Computed values

At the RPBE on rescaled r2SCAN geometries level, He at a vacancy trap on the C sublattice of WC (tungsten carbide) (P$\bar{6}$m2) (remark: not checked against measurements) shows a log10 of the vacancies per host atom needed to trap half of the He (100 °C) of -22.6, a log10 of the vacancies per host atom needed to trap half of the He (400 °C) of -13.1 and a log10 of the vacancies per host atom needed to trap half of the He (800 °C) of -8.8.

At the r2SCAN meta-GGA level, He at a vacancy trap on the Al sublattice of Ti$_{2}$AlC (P6$_{3}$/mmc) (remark: not checked against measurements) shows a log10 of the vacancies per host atom needed to trap half of the He (100 °C) of -25.4, a log10 of the vacancies per host atom needed to trap half of the He (400 °C) of -14.4 and a log10 of the vacancies per host atom needed to trap half of the He (800 °C) of -9.4.